Simulation summary

- Be4Si2O7(OH)2 (Cmc21), holes: r²SCAN + spin-orbit coupling maximum power factor divided by relaxation time at 300 K 13 ×10¹⁰ W/(m K² s), maximum power factor divided by relaxation time at 600 K 17 ×10¹⁰ W/(m K² s), maximum power factor divided by relaxation time at 900 K 18 ×10¹⁰ W/(m K² s)
- Ga2PSb (P-4m2), holes: HSE06 + spin-orbit coupling peak thermoelectric power factor per relaxation time at 300 K for a thermopower magnitude of 100 μV/K or more 3.1 ×10¹⁰ W/(m K² s), peak thermoelectric power factor per relaxation time at 600 K for a thermopower magnitude of 100 μV/K or more 19 ×10¹⁰ W/(m K² s), peak thermoelectric power factor per relaxation time at 900 K for a thermopower magnitude of 100 μV/K or more 45 ×10¹⁰ W/(m K² s)